Calculated properties

formula & symmetry & case & method & average phonon linewidth-to-frequency ratio at 300 K from the Boltzmann transport equation with a machine-learned interatomic potential [%] \\
\hline
BaI3Na & Pnma, No. 62 & temperature: 300 & Boltzmann equation in PET-MAD, on a structure that the potential relaxed and DFT didn't & 9.20 \\
AgCsTe2Zn & Pnma, No. 62 & temperature: 300 & Boltzmann equation in PET-MAD, on a structure that the potential relaxed and DFT didn't & 10.67 \\
Ag3GaRb2Te4 & Ibam, No. 72 & temperature: 300 & Boltzmann equation in PET-MAD, on a structure that the potential relaxed and DFT didn't & 8.93 \\
Cd3Te4Tl2 & C2/c, No. 15 & temperature: 300 & Boltzmann equation in PET-MAD, on a structure that the potential relaxed and DFT didn't & 15.68 \\
Li3Al2P3O12 & Ia-3d & temperature: 300 & Boltzmann equation in PET-MAD, on a structure that the potential relaxed and DFT didn't & 15.81 \\
Cd3Cs4Cu2Hg2S8 & C2, No. 5 & temperature: 300 & Boltzmann equation in PET-MAD, on a structure that the potential relaxed and DFT didn't & 8.22 \\
MgRb2SnTe4 & C2/c, No. 15 & temperature: 300 & Boltzmann equation in PET-MAD, on a structure that the potential relaxed and DFT didn't & 12.48 \\
Cs2BaMo2O8 & C2/c & temperature: 300 & Boltzmann equation in PET-MAD, on a structure that the potential relaxed and DFT didn't & 14.12 \\